crystal & space group & case & functional & result \\
\hline
Li$_2$CuAl & F$\bar{4}$3m, #216 & - & the RPA on the bulk modulus (on r²SCAN's orbitals) & bulk modulus by the RPA 55.1 GPa \\
KBiTe2 & R-3m & (10-14) surface & r²SCAN+rVV10 & ionization potential 4.84 eV \\
TlPbSe$_2$ & Cmcm, #63 & - & r²SCAN+rVV10 & net magnetic moment 0.00 μB per atom \\
Mg$_2$Ge$_3$O$_8$ & C2/m, #12 & - & r2SCAN meta-GGA & shear modulus 65 GPa; Young's modulus 171 GPa \\